Computed values

Formula & Symmetry & System & Method & Remark & Binding energy to the dislocation (positive if they attract, charge +1) [eV] \\
\hline
cubic Si & Fd$\bar{3}$m & substitutional Bi on the Si site at the interstitial-type Frank partial dislocation, Burgers vector 1/3⟨111⟩, line along ⟨110⟩, fault plane (111), core structure: 5/7 ring, with every atom fourfold, one defect per 15.4 Å of line & HSE06 on r²SCAN geometries & the same calculation in r2SCAN missed its lab check & 0.72 \\